Simulation summary

According to r²SCAN+rVV10, NH3 adsorbed on an α-cristobalite SiO2(101) slab carrying 4.9 F per nm² (coverage 0.61 per nm², intact) has a minimum nonbonded N(ads)···Si(surf) distance of 3.23 angstrom and a largest change in N–H bond distance upon adsorption of 0.002 angstrom.